Calculated properties

With r²SCAN with semicore states, we obtain for an O atom (bonded to 2 In, 1 Ga and 1 Zn at 1.93 to 2.27 Å) in InGaZnO4 (amorphous, quench rate = 3 K/ps) (non-defective cell, melt-quench realization 5) (remark: such values missed their lab check; a learned potential made the glass) a ¹⁷O quadrupolar coupling constant C_Q of -2.12 MHz.